Calculated properties

Calculations on the wet-etch step in which aqueous F⁻ breaks the Si-C bond of the SiC or SiCO model cluster Si(CH2SiH3)2F-CH2SiH3 (microsolvated by 3 extra waters, 1 mol/L etchant, associative route) with B3LYP-D4/C-PCM (remark: this method missed its lab check) yield a free energy difference at 25 °C between the two points that fix the ωB97M-V barrier (upper minus lower) of 184.7 kJ/mol.

Calculations on the aqueous oxidation of the Ge-Si bond of Ge(SiH3)3-SiH3 (a cluster model of SiGe) by HO2⁻ (3 further explicit waters, etchant at 1 mol/L, multistep oxidation) with B3LYP-D4/C-PCM (remark: this method missed its lab check; the vibrations don't confirm a saddle; a lower path may exist; ωB97M-V's barriers for Ge and SiGe are far above those from measured etch rates) yield a free energy difference at 25 °C between the two points that fix the ωB97M-V barrier (upper minus lower) of 42.4 kJ/mol.

Calculations on the aqueous-phase scission of the Si-O linkage by HF2⁻ in the Si(CH3)2(OH)-OH cluster representing an organosilicate low-κ dielectric (microsolvated by 3 extra waters, 1 mol/L etchant, associative route) with B3LYP-D4/C-PCM (remark: this method missed its lab check) yield a free energy difference at 25 °C between the two points that fix the ωB97M-V barrier (upper minus lower) of 72.4 kJ/mol.

Calculations on hydrolytic Ti–N bond cleavage with H3O⁺ in acidic aqueous solution (oxidised titanium nitride surface modelled as a Ti(OH)3-NHTi(OH)3 cluster) (with 3 extra water molecules treated explicitly, 1 mol L⁻¹ etchant, via hydrolysis) with B3LYP-D4/C-PCM (remark: this method missed its lab check; the metal has fewer neighbors than in many solids, so may react far more easily than its film; the metal may hold too few waters; ωB97M-V's barriers on metals are below measured ones; forms with a further bridge, which can be much lower, were left out) yield a free energy difference at 25 °C between the two points that fix the ωB97M-V barrier (upper minus lower) of 24.6 kJ/mol.

Calculations on Ge–Si bond oxidation in Ge(SiH3)2F-SiH3 (SiGe cluster model) by aqueous H2O2 (3 more waters included explicitly, 1 mol dm⁻³ etchant, oxidation proceeds stepwise) with B3LYP-D4/C-PCM (remark: this method missed its lab check; ωB97M-V's barriers for Ge and SiGe are far above those from measured etch rates) yield a free energy difference at 25 °C between the two points that fix the ωB97M-V barrier (upper minus lower) of 101.6 kJ/mol.

Calculations on Si–N bond cleavage by F⁻ in the silicon nitride cluster model Si(NH2)2F-NHSiH3 in aqueous solution (microsolvated by 2 extra waters, 1 mol/L etchant, associative route) with B3LYP-D4/C-PCM (remark: this method missed its lab check; ωB97M-V's Si-N barriers are far below those from measured etch rates) yield a free energy difference at 25 °C between the two points that fix the ωB97M-V barrier (upper minus lower) of 63.5 kJ/mol.

Calculations on OH⁻-mediated Y–O bond cleavage in the Y(OH)2(H2O)-OSi(OH)3 cluster model of yttrium silicate in aqueous solution (with 3 extra water molecules treated explicitly, 1 mol L⁻¹ etchant, via hydrolysis) with B3LYP-D4/C-PCM (remark: this method missed its lab check; the metal has fewer neighbors than in many solids, so may react far more easily than its film; the metal may hold too few waters; ωB97M-V's barriers on metals are below measured ones; forms with a further bridge, which can be much lower, were left out) yield a free energy difference at 25 °C between the two points that fix the ωB97M-V barrier (upper minus lower) of 25.3 kJ/mol.

With B3LYP-D4/C-PCM, we obtain for the rupture of the Si–N linkage upon HF2⁻ attack on Si(OH)3–NHSiF3 (a molecular model of silicon nitride) in aqueous media (microsolvated by 3 extra waters, 1 mol/L etchant, associative route) (remark: this method missed its lab check; a lower path may exist; ωB97M-V's Si-N barriers are far below those from measured etch rates) a free energy difference at 25 °C between the two points that fix the ωB97M-V barrier (upper minus lower) of 69.3 kJ/mol.